Task: estimate the r²SCAN+rVV10 result for the reaction AsH3(g) → AsH2* + H* (dissociative adsorption) at the two atoms of one dimer (bare Si and bare Si) on clean Si(001)-2×1, with one Sn atom in the nearest like top site that isn't bonded to the site (2.36 nm² cell).
Answer: zero-point vibrational energy (ZPVE) correction to the TS energy, relative to the separated reactants -0.01 eV and zero-point vibrational energy (ZPVE) correction to the reaction energy of the product relative to the separated reactants 0.07 eV

Q: What does LAK on r²SCAN geometries give for an O atom (bonded to 1 In, 1 Ga and 2 Zn; to 1 In, 1 Ga and 1 Zn without the defect; 3.55 Å from the defect) at an O vacancy holding one H (charge -1; as H on metal; the missing O was bonded to 2 In and 1 Ga; nearest metals In at 1.7 Å, In at 1.8 Å, In at 2.1 Å, In at 3.0 Å and In at 3.6 Å) in amorphous indium gallium zinc oxide with an atomic ratio of In:Ga:Zn = 4:1:1 (remark: such values missed their lab check; a learned potential made the glass; it may ionize in a larger cell; metals trap two of the electrons, and in HSE06 such forms are almost never as stable as charge +1)?
A: The ¹⁷O quadrupole coupling constant (C_Q) is 2.55 MHz.